Computed values

At the DFT (r2SCAN) level, NaIBr2 (space group P63/mmc) shows a ⟨ε_∞⟩ of 3.602 and an isotropically averaged refractive index n(λ → ∞) of 1.898.
At the DFT-PBEsol level, orthorhombic GeSe₂ (germanium(IV) selenide) (space group C222₁) (remark: doubtful) shows a ⟨ε_∞⟩ of 8.841 and an isotropically averaged refractive index n(λ → ∞) of 2.973. Measurements on GeSe2 (phase not stated) find a refractive index of 2.83 (at 589 nm, middle principal value).
At the DFT-PBEsol level, orthorhombic CdBaF₄ (space group Cmc2₁) shows a ⟨ε_∞⟩ of 2.541 and an isotropically averaged refractive index n(λ → ∞) of 1.594.
According to DFT-PBEsol, RbAgZnSe2 (space group Cmme) has a ⟨ε_∞⟩ of 5.796 and an isotropically averaged refractive index n(λ → ∞) of 2.408.
At the r2SCAN+D4 level, monoclinic In₂Sr₂O₂Te₃ (space group C2/m) (remark: doubtful) shows a ⟨ε_∞⟩ of 8.257 and an isotropically averaged refractive index n(λ → ∞) of 2.873.
At the DFT-PBEsol level, KScTe2 (space group P-3m1) (remark: doubtful) shows a ⟨ε_∞⟩ of 8.712 and an isotropically averaged refractive index n(λ → ∞) of 2.952.
At the DFT-PBEsol level, corundum-type indium sesquioxide (-0.75% (112̄0) biaxial strain) (remark: doubtful) shows a ⟨ε_∞⟩ of 5.120 and an isotropically averaged refractive index n(λ → ∞) of 2.263. In the lab, unstrained In2O3 (Ia-3) shows a refractive index of 2.043 (single crystal, at 800 nm). In the lab, unstrained In2O3 (bixbyite, Ia-3) shows an electronic permittivity of 4.6.
According to DFT-PBEsol, orthorhombic CuYBaSe₃ (space group Cmcm) (-2% (001) biaxial strain) (remark: doubtful) has a ⟨ε_∞⟩ of 8.140 and an isotropically averaged refractive index n(λ → ∞) of 2.853.
According to DFT-PBEsol, tetragonal VTlK₂Se₄ (space group I4̄2m) (at 0.5 GPa) (remark: doubtful) has a ⟨ε_∞⟩ of 7.076 and an isotropically averaged refractive index n(λ → ∞) of 2.660.
According to DFT-PBEsol, orthorhombic magnesium germanium nitride (space group Pna2₁) has a ⟨ε_∞⟩ of 5.056 and an isotropically averaged refractive index n(λ → ∞) of 2.249.
According to r2SCAN+D3(BJ), cubic Y₂CaO₄ (space group Fd3̄m) has a ⟨ε_∞⟩ of 3.479, an isotropically averaged refractive index n(λ → ∞) of 1.865 and an optical birefringence (extraordinary minus ordinary) of 0.000.
At the DFT-PBEsol level, tetragonal ordered SrS₀.₈Te₀.₂ (space group I4/m) shows a ⟨ε_∞⟩ of 5.163, an isotropically averaged refractive index n(λ → ∞) of 2.272 and an optical birefringence (extraordinary minus ordinary) of 0.000.
At the DFT-PBEsol level, cubic ScLiC (space group F4̄3m) (remark: doubtful) shows a ⟨ε_∞⟩ of 11.52 and an isotropically averaged refractive index n(λ → ∞) of 3.394.
At the DFT-PBEsol level, rhombohedral Bi₄Ir₄TeSe₃ (space group R3) (remark: doubtful) shows a ⟨ε_∞⟩ of 25.89 and an isotropically averaged refractive index n(λ → ∞) of 5.088.
At the r2SCAN+D3(BJ) level, CaWO4 (space group I41/a) (-2% uniaxial strain along [001]) shows a ⟨ε_∞⟩ of 3.641, an isotropically averaged refractive index n(λ → ∞) of 1.908 and an optical birefringence (extraordinary minus ordinary) of 0.008. In the lab, unstrained CaWO4 (scheelite, I41/a) shows an electronic permittivity of 3.65 (in the basal plane) and a size of the birefringence of 0.016 (at 589 nm, natural). In the lab, unstrained CaWO4 (tetragonal, I41/a) shows a refractive index of 1.92 (anisotropic).
At the DFT (r2SCAN) level, monoclinic Mg₂CaSr₃Se₆ (space group C2) shows a ⟨ε_∞⟩ of 5.189 and an isotropically averaged refractive index n(λ → ∞) of 2.278.